Calculated properties

crystal & symmetry & theory & result & measured \\
\hline
Ir6Sn2GeB6 & Fmmm & r2SCAN meta-GGA & density 13.46 g/cc; average nearest-neighbor distance 2.274 Å; unit cell dimension a 4.575 Å; lattice constant b 11.93 Å; c-axis lattice parameter 13.82 Å; mean Ge–neighbor distance (8 nearest neighbors) 2.728 Å & - \\
BaPt2CuAu2 & #66 & r2SCAN meta-GGA & density 13.67 g/cc; average nearest-neighbor distance 2.796 Å; unit cell dimension a 5.488 Å; lattice constant b 9.967 Å; c-axis lattice parameter 8.748 Å; mean Au–neighbor distance (8 nearest neighbors) 2.782 Å & - \\
Nb2WCu2Al4 & #8 & r2SCAN meta-GGA & density 7.461 g/cc; average nearest-neighbor distance 2.521 Å; unit cell dimension a 9.423 Å; lattice constant b 4.210 Å; c-axis lattice parameter 7.930 Å; ∠(a, c) of the conventional cell 121.2 deg & - \\
Hf2TeSe7 & Pm & r2SCAN meta-GGA & density 6.688 g/cc; average nearest-neighbor distance 2.576 Å; unit cell dimension a 5.974 Å; lattice constant b 6.974 Å; c-axis lattice parameter 6.184 Å; ∠(a, c) of the conventional cell 91.44 deg & - \\
La4YAl3O12 & #2 & r2SCAN meta-GGA & density 6.346 g/cc; average nearest-neighbor distance 2.009 Å; unit cell dimension a 5.505 Å; lattice constant b 5.539 Å; c-axis lattice parameter 7.873 Å; mean Y–neighbor distance (6 nearest neighbors) 2.175 Å & - \\
Cu4ZnCdO8 & #216 & r2SCAN meta-GGA & density 6.170 g/cc; average nearest-neighbor distance 1.988 Å; unit cell dimension a 8.448 Å; mean Zn–neighbor distance (4 nearest neighbors) 1.993 Å; mean Cd–neighbor distance (4 nearest neighbors) 2.099 Å & - \\
Sb4Se4TeS & C2/m & r²SCAN+D3(BJ) & density 5.815 g/cc; average nearest-neighbor distance 2.817 Å; unit cell dimension a 19.65 Å; lattice constant b 4.042 Å; c-axis lattice parameter 6.974 Å; ∠(a, c) of the conventional cell 96.99 deg & - \\
Mg2Sc2Pd3Pt9 & #139 & r2SCAN meta-GGA & density 14.87 g/cc; average nearest-neighbor distance 2.784 Å; unit cell dimension a 5.582 Å; c-axis lattice parameter 15.87 Å; mean Pd–neighbor distance (12 nearest neighbors) 2.794 Å; mean Pt–neighbor distance (12 nearest neighbors) 2.796 Å & - \\
Ta5S8 & C2/m & r2SCAN meta-GGA & density 8.003 g/cc; average nearest-neighbor distance 2.447 Å; unit cell dimension a 11.69 Å; lattice constant b 6.973 Å; c-axis lattice parameter 8.195 Å; ∠(a, c) of the conventional cell 133.9 deg & - \\
Rb2ZrCl6 & I4/m & DFT (PBEsol) & density 3.037 g/cc; unit cell dimension a 7.144 Å; mean Rb–neighbor distance (8 nearest neighbors) 3.520 Å & Rb2ZrCl6 (Fm-3m): density 2.94 g/cm³ (298 K) \\
Sr2Pd3Au3Ga2 & #12 & r2SCAN meta-GGA & density 9.854 g/cc; average nearest-neighbor distance 2.643 Å; unit cell dimension a 8.616 Å; lattice constant b 8.434 Å; c-axis lattice parameter 5.681 Å; ∠(a, c) of the conventional cell 90.32 deg & - \\
Ba2Zn4SiGe3O14 & #6 & r2SCAN meta-GGA & density 4.675 g/cc; average nearest-neighbor distance 1.831 Å; unit cell dimension a 7.706 Å; lattice constant b 6.679 Å; c-axis lattice parameter 7.776 Å; ∠(a, c) of the conventional cell 116.8 deg & - \\
strontium hafnium oxide & #46 & HSE06 hybrid DFT & density 7.002 g/cc; average nearest-neighbor distance 2.162 Å; unit cell dimension a 5.732 Å; lattice constant b 9.480 Å; c-axis lattice parameter 5.484 Å; mean Sr–neighbor distance (6 nearest neighbors) 2.479 Å & SrHfO3 (perovskite): density 7.74 g/cm³ (from unit-cell volume) \\
Mg2ZnS2Te & Cmc21 & DFT (PBEsol) & density 3.477 g/cc; average nearest-neighbor distance 2.423 Å; unit cell dimension a 12.15 Å; lattice constant b 7.141 Å; c-axis lattice parameter 6.733 Å; mean Te–neighbor distance (4 nearest neighbors) 2.700 Å & - \\
Ag5Au3Sn & #44 & r2SCAN meta-GGA & density 12.80 g/cc; average nearest-neighbor distance 2.886 Å; mean Ag–neighbor distance (12 nearest neighbors) 2.938 Å; mean Au–neighbor distance (12 nearest neighbors) 2.941 Å & - \\
PbNb2V2O11 & #166 & HSE06 hybrid DFT & density 4.636 g/cc; average nearest-neighbor distance 1.811 Å; unit cell dimension a 5.544 Å; c-axis lattice parameter 27.09 Å; mean Nb–neighbor distance (6 nearest neighbors) 1.969 Å & - \\
Au2LiPO4 & #82 & r2SCAN meta-GGA & density 8.291 g/cc; average nearest-neighbor distance 1.810 Å; unit cell dimension a 4.901 Å; c-axis lattice parameter 8.270 Å; mean Au–neighbor distance (4 nearest neighbors) 2.422 Å & - \\
Sc8Rh4Co2NiPd & #10 & r2SCAN meta-GGA & density 6.712 g/cc; average nearest-neighbor distance 2.728 Å; unit cell dimension a 7.834 Å; lattice constant b 4.511 Å; c-axis lattice parameter 7.846 Å; ∠(a, c) of the conventional cell 109.8 deg & - \\
cadmium metagermanate & #167 & r2SCAN meta-GGA & density 7.457 g/cc; average nearest-neighbor distance 1.973 Å; unit cell dimension a 5.274 Å; c-axis lattice parameter 12.93 Å; mean Cd–neighbor distance (3 nearest neighbors) 2.205 Å & CdGeO3 (diopside type, C2/c): density 5.7 g/cm³ (direct density measurement) \\
V6TeSe & #200 & r2SCAN meta-GGA & density 7.689 g/cc; average nearest-neighbor distance 2.436 Å; unit cell dimension a 4.800 Å; mean Te–neighbor distance (12 nearest neighbors) 2.694 Å; mean Se–neighbor distance (12 nearest neighbors) 2.673 Å & - \\
Rb3RhCl5F & #8 & HSE06 hybrid DFT & density 2.733 g/cc; average nearest-neighbor distance 2.448 Å; unit cell dimension a 12.06 Å; lattice constant b 7.285 Å; c-axis lattice parameter 7.757 Å; ∠(a, c) of the conventional cell 97.92 deg & - \\
Zn5Cd3Te8 & #1 & DFT (PBEsol) & density 4.909 g/cc; average nearest-neighbor distance 2.641 Å; unit cell dimension a 8.245 Å; lattice constant b 8.485 Å; c-axis lattice parameter 8.746 Å; mean Zn–neighbor distance (4 nearest neighbors) 2.658 Å & - \\
CrMo2WPt4Pd4 & #25 & DFT (PBEsol) & density 15.59 g/cc; average nearest-neighbor distance 2.694 Å; unit cell dimension a 2.737 Å; lattice constant b 3.885 Å; c-axis lattice parameter 16.37 Å; mean W–neighbor distance (12 nearest neighbors) 2.738 Å & - \\
BaPbZr2O6 & Imm2 & HSE06 hybrid DFT & density 7.046 g/cc; average nearest-neighbor distance 2.160 Å; unit cell dimension a 5.905 Å; lattice constant b 8.322 Å; c-axis lattice parameter 5.975 Å; mean Zr–neighbor distance (6 nearest neighbors) 2.103 Å & - \\